Simulation summary

With r2SCAN+rVV10, we obtain for FeTiSi [Ima2, orthorhombic] (no spin) a calculated density of 5.79 g/cc, a cohesive energy (E_coh) of 5.49 eV per atom and an electronic density of states at the Fermi level N(EF) of 0.372 per eV per atom. In the lab, FeTiSi (ordered Fe2P-type superstructure, orthorhombic, Ima2) shows a density of 5.51 g/cm³ (X-ray density). With r2SCAN+D4, we obtain for AlLiGe2Se4 [P2_1/c, monoclinic] a calculated density of 4.35 g/cc and a formation energy with respect to competing phases of 67 meV atom⁻¹. Calculations on Ta2CN [P6_3/mmc, hexagonal] with DFT-r2SCAN yield a calculated density of 14.75 g/cc, a formation energy with respect to competing phases of 68 meV atom⁻¹, a cohesive energy (E_coh) of 8.03 eV per atom and an electronic density of states at the Fermi level N(EF) of 0.39 per eV per atom. Calculations on Ir7Sc4As6 [Im-3m, cubic] with DFT-r2SCAN yield a calculated density of 12.00 g/cc, a formation energy with respect to competing phases of 40 meV atom⁻¹, a cohesive energy (E_coh) of 5.74 eV per atom and an electronic density of states at the Fermi level N(EF) of 0.33 per eV per atom.